DFT results

PBEsol ΔSCF on r2SCAN+rVV10 geometries predicts that a surface O atom (bonded to Si, and to Al of the adsorbate; 0.3 Å below the adsorbate-free surface's top heavy atom) beside the adsorbed product of the step O-AlMe2* + H → O-AlMe(CH2)* + H2 (earlier: AlMe3 monomer binds at O-H and loses Me as CH4) on (101) surface of α-cristobalite SiO₂ with a single-silanol density of 4.9 nm⁻² (coverage 0.61 × 10¹⁴ cm⁻²) (remark: its lab check passed, but had no case like this; the product may have lower forms) has an O 1s core ionization energy (relative to the vacuum level of the surface with no adsorbate, calibrated using one experimental peak) of 536.74 eV and an O 1s relative binding energy (substrate line set to zero) of -1.20 eV.

transition-state theory on HSE06-D3(BJ)//r2SCAN+rVV10 predicts that tetrakis(dimethylamido)molybdenum adsorbed on a full inhibitor layer of acetic acid (bound by AcOH + NH2* → C2H3O2* + NH3; 4.3 per nm²) on amorphous Si₃N₄ film surface with NH₂ and NH site densities of 4.3 and 4.3 nm⁻², respectively (simulation cell cross-section 1.16 nm²) (remark: not checked against measurements; one patch of a glass that a learned potential made; the slab has a lower form; with estimated vibrations) has an Arrhenius E_des for intact molecular desorption at 250 °C of 0.63 eV, a log10 of the molecular desorption rate constant in s⁻¹ at 150 °C of 11.2 and a log10 of the molecular desorption rate constant in s⁻¹ at 250 °C of 12.6.

LAK on r2SCAN geometries gives a Zn atom (neighbours O at 1.96, 2.02, 2.08 and 2.10 Å; H at 1.97 Å; nearest metal Ga at 3.26 Å; 1.97 Å from the defect) at interstitial H (charge 0; as H on metal; nearest metals Zn at 1.8 Å, Zn at 2.0 Å, In at 2.3 Å, Ga at 2.7 Å and Ga at 3.1 Å) in amorphous InGaZnO4 (cooled at 270 K/ps) (remark: a learned potential made the glass; this form is never the stable one in HSE06) a s-orbital spin population in the atom's PAW sphere of -0.002 electrons, a p contribution to the atom's net spin in its projector augmented-wave (PAW) sphere of 0.000 electrons and a d-orbital spin population in the atom's PAW sphere of 0.027 electrons.

r2SCAN+rVV10 predicts that barium and niobium co-doped HfO₂, monoclinic P21/c polymorph, 3.12% and 6.25% of cation sites respectively (σ = 0, single SQS configuration, Hf₂₉Nb₂BaO₆₄) has a Nb effective coordination number of 6.6, a mean bond distance of Nb to its bonded neighbours of 2.046 angstrom, a Hf effective coordination number of 6.7, a mean bond distance of Hf to its bonded neighbours of 2.127 angstrom, a Ba effective coordination number of 6.7 and a mean bond distance of Ba to its bonded neighbours of 2.470 angstrom.